Task: estimate the r2SCAN result for an O atom (bonded to 1 In and 2 Ga; 2.55 Å from the defect) at interstitial H (charge -1; as H on metal; nearest metals Ga at 1.6 Å, Zn at 1.8 Å, Ga at 2.9 Å, In at 3.0 Å and Ga at 3.2 Å) in amorphous InGaZnO4 (remark: not checked against measurements; a learned potential made the glass; usually not the lowest form at this charge; without the cell's charged background, about 0.2 eV higher per unit of positive charge; with the core hole its sign may differ).
Answer: initial-state O 1s binding-energy shift (relative to its element's mean in the defect-free film) -0.16 eV and initial-state O 1s binding-energy shift (relative to the same atom without the defect) -0.05 eV

Task: estimate the r²SCAN+rVV10 result for the band of the bend of OH bonded to Hf and Si (the lower in wavenumber of 2 such; one mode per cell) at the reacting site before the step Hf-O-H* + HfCl4 → Hf-O-HfCl3* + HCl (earlier: HfCl4 binds at O-H and loses Cl as HCl, then H2O replaces the grafted group's Cl with OH, releasing HCl (three times)) on hydroxylated α-cristobalite SiO2(101) (single silanols, 4.9 OH/nm²) (cell area 1.6 nm²) (remark: less sure, as it couples to atoms that were held).
Answer: share of the named motion in the band 60 %